According to r2SCAN+rVV10, the 90° H-T (head-to-tail) DW with wall plane (101) in ZrO<sub>2</sub> (Pca2_1, No. 29) (a twin that exchanges a and c, by the operation (c,-b,a)) (remark: not checked against measurements) has a calculated band gap (of a single domain, on the supercell's k-mesh) of 4.40 eV, a calculated band gap (with the walls, on the supercell's k-mesh) of 4.09 eV, a valence band edge relative to a single domain's of 0.24 eV, a conduction band edge relative to a single domain's of -0.07 eV and a size of the potential step across the wall of 0.22 eV.
At the rev-vdW-DF2 level, Re on Zr's site in free-standing monolayer 1T-ZrS2 (remark: not checked against measurements) shows a formation energy when neutral (from hcp Re and hcp Zr) of 4.83 eV.
According to r2SCAN meta-GGA, a Ga atom (neighbours O at 1.84, 1.85, 1.89 and 1.95 Å; nearest metal Zn at 3.09 Å; 2.03 Å from the defect) at an O vacancy (charge +1; the missing O was bonded to 3 Ga; nearest metals Ga at 1.8 Å, Ga at 2.0 Å, Ga at 2.2 Å, Ga at 3.1 Å and Zn at 3.1 Å) in amorphous In-Ga-Zn oxide (In:Ga:Zn = 1:4:1) (remark: not checked against measurements; a learned potential made the glass; it may ionize in a larger cell; this method's Ga and In couplings were 30 to 70% too small in two measured radicals; the isotropic part lacks core polarization; this form is never the stable one in HSE06) has an isotropic ⁶⁹Ga hyperfine coupling of 157 MHz, a principal ⁶⁹Ga hyperfine value (smallest in size) of 152 MHz, a principal ⁶⁹Ga hyperfine value (middle in size) of 153 MHz and a principal ⁶⁹Ga hyperfine value (largest in size) of 166 MHz.
According to HSE06-D3//r2SCAN+rVV10, hexafluorobutadiene adsorbed on hydroxylated wurtzite ZnO(10-10), with 3.0 terminal OH, 3.0 bridging OH and 3.0 H2O per nm² (coverage 0.75 per nm², reacted: C4HOF6 (with OH from the surface, on Zn)) (remark: not checked against measurements; other products may be lower) has a reactive adsorption energy from the gas (negative if exothermic) of -1.08 eV.